Q: What does the study of doping limits (r²SCAN, against HSE06's band edges) give for tetragonal Cu2InAlTe4 [No. 82]?
A: The n-type Fermi-level pinning position below the conduction band edge is 0.676 eV and the p-type pinning energy relative to the VBM is -0.25 eV.

Q: What does the study of doping limits (r²SCAN, against HSE06's band edges) give for monoclinic RhSnS [No. 14]?
A: The n-type Fermi-level pinning position below the conduction band edge is -0.83 eV and the p-type pinning energy relative to the VBM is -0.32 eV.

Task: estimate the the study of doping limits (r²SCAN, against HSE06's band edges) result for rhombohedral CdGaSbTe [No. 160].
Answer: n-type Fermi-level pinning position below the conduction band edge -0.50 eV and p-type pinning energy relative to the VBM -0.06 eV

Q: What does the study of doping limits (r²SCAN+rVV10, against HSE06's band edges) give for orthorhombic LiSi2N3 [No. 36]?
A: The n-type Fermi-level pinning position below the conduction band edge is 1.71 eV, the p-type pinning energy relative to the VBM is 0.78 eV and the min(n-type doping limit below CBM, p-type doping limit above VBM) is 0.78 eV.

Task: estimate the the study of doping limits (r²SCAN+rVV10, against HSE06's band edges) result for rhombohedral ordered In0.2Ga0.8Sb [No. 160].
Answer: n-type Fermi-level pinning position below the conduction band edge -0.37 eV and p-type pinning energy relative to the VBM -0.93 eV

Q: What does the study of doping limits (r²SCAN+rVV10, against HSE06's band edges) give for tetragonal ordered ZnSe0.2S0.8 [No. 119]?
A: The n-type Fermi-level pinning position below the conduction band edge is 0.20 eV and the p-type pinning energy relative to the VBM is -0.36 eV.

Q: What does the study of doping limits (r²SCAN+rVV10, against HSE06's band edges) give for monoclinic Cu2HgSnTe2Se2 [No. 5]?
A: The n-type Fermi-level pinning position below the conduction band edge is -0.02 eV and the p-type pinning energy relative to the VBM is -0.05 eV.

Q: What does the study of doping limits (r²SCAN, against HSE06's band edges) give for monoclinic GaAl2N3 [No. 8]?
A: The n-type Fermi-level pinning position below the conduction band edge is -0.17 eV and the p-type pinning energy relative to the VBM is 0.42 eV.

Q: What does the study of doping limits (r²SCAN+rVV10, against HSE06's band edges) give for tetragonal Cu2BeGeTe4 [No. 82]?
A: The n-type Fermi-level pinning position below the conduction band edge is 0.23 eV, the p-type pinning energy relative to the VBM is -0.19 eV and the min(n-type doping limit below CBM, p-type doping limit above VBM) is -0.19 eV.

Q: What does the study of doping limits (r²SCAN, against HSE06's band edges) give for hexagonal BaTiO3 [No. 194]?
A: The n-type Fermi-level pinning position below the conduction band edge is -0.85 eV and the p-type pinning energy relative to the VBM is 1.35 eV.

Q: What does the study of doping limits (r²SCAN, against HSE06's band edges) give for trigonal Mg2ZnP2 [No. 156]?
A: The n-type Fermi-level pinning position below the conduction band edge is 0.35 eV and the p-type pinning energy relative to the VBM is -0.04 eV.

Task: estimate the the study of doping limits (r²SCAN+rVV10, against HSE06's band edges) result for cubic ordered Hg0.75Zn0.25S [No. 215].
Answer: n-type Fermi-level pinning position below the conduction band edge -0.57 eV